When the (10-11) surface of Ti2SnO6 [P-31m] is calculated with r²SCAN, the ionization energy is 7.66 eV.
We ran r²SCAN on Ga1 Pt4 Zn3 [I4/mmm, #139] and found that its shear modulus is 74 GPa and its Young's modulus is 197 GPa.
We ran r²SCAN on Cu3 Ge1 Pt4 [I4/mmm, #139] and found that its shear modulus is 63 GPa and its Young's modulus is 171 GPa.
We ran r2SCAN+rVV10 on the Ge1 Mn5 Si2(111) surface [Cmcm, #63] and found that its work function is 4.16 eV.
When the Nb4 O12 Sr3(100) surface [Im$\bar{3}$, #204] is calculated with r2SCAN+rVV10, the surface energy is 1.32 J/m2.
We ran r2SCAN+rVV10 on the Bi1 C1 Ti3(111) surface [Pm$\bar{3}$m, #221] and found that its surface energy is 1.68 J/m2.
We ran HSE06 on As1 Br1 Cd1 Zn1 [Pmma, #51] and found that its computed least direct gap is 1.99 eV and its computed band gap with spin-orbit coupling is 1.96 eV.
When Ti$_2$AlN MAX phase is calculated with r²SCAN, the surface energy of the lowest termination of the easiest face at the N-rich limit is 1.87 J/m² and the work function of the lowest termination of the easiest face at the N-rich limit is 3.95 eV.
We ran r2SCAN (on a learned potential's structures, which DFT didn't relax again where its forces were small, with any size correction from that potential's own relaxations) on indium titanate [Pnma, #62] (ion: O, by: vacancy, directions: 1) and found that its migration barrier for O by vacancies along the easiest path is 0.76 eV.
We ran r2SCAN+rVV10 on the (101) surface of AgCu2PTe4 [I-42m] and found that its surface energy is 0.48 J/m2.
We ran HSE06 on Al2 Bi1 S4 [P4/nnc, #126] and found that its computed band gap is 3.36 eV.
When Ba2 In3 Pt1 [Cm, #8] is calculated with r²SCAN, the net magnetic moment is 0.00 μB/atom.
When Hf1 O6 Sr4 [R$\bar{3}$c, #167] is calculated with r2SCAN with spin-orbit coupling, the share of Rashba's pattern in the conduction edge's spins in r2SCAN is 0.00 % and the valley splitting of the valence edge in r2SCAN is 0.000 meV.
We ran r²SCAN on C3 Sb4 Y10 [I4/mmm, #139] and found that its volume is 24.1 Å³/atom.
When O5 S1 Sn1 [C2/c, #15] is calculated with r²SCAN, the density is 4.15 g/cm³, the energy above competing phases is 24 meV/atom and the cohesive energy is 4.43 eV/atom.
When C4 O3 Zr8 [C2/m, #12] is calculated with r²SCAN, the volume is 13.4 Å³/atom.
When O7 Sc2 Ti2 [C2/m, #12] is calculated with r²SCAN, the density is 3.44 g/cm³, the energy above competing phases is 10 meV/atom and the cohesive energy is 6.94 eV/atom.
We ran r2SCAN+rVV10 on In1 P1 Sr1 [P4/nmm, #129] and found that its formation energy is -0.87 eV/atom.
Measurements on Tb3Fe5O12 (Ia-3d) find a density of 6.533 g/cm³ (garnet). We ran r2SCAN+U on TbIG (TbIG) and found that its density is 6.58 g/cm³ and its energy above competing phases is -2 meV/atom.
When the β-chromium orthophosphate(112) surface [Cmcm, #63] is calculated with r2SCAN+U+rVV10, the ionization energy is 7.33 eV.
When Pd15TcSe32 [P-1] is calculated with r²SCAN, the volume is 20.8 Å³/atom.
We ran PBEsol on N4 Ti1 Zr3 [R$\bar{3}$m, #166] and found that its bulk modulus is 273 GPa.
We ran r²SCAN on a neutral vacancy on the Si sublattice (V$_{\mathrm{Si}}$) in B1 P1 Si2 [I$\bar{4}$2d, #122] and found that its change of the net moment by a vacancy is 0.00 μB.
We ran r²SCAN on N4 O2 Zr9 [C2/m, #12] and found that its bulk modulus is 188 GPa.